Computed values

compound  symmetry  theory  magnetic moment [μB/atom]
Ti2TaNb2O7(PO4)3  P1, triclinic  r2SCAN meta-GGA  0.00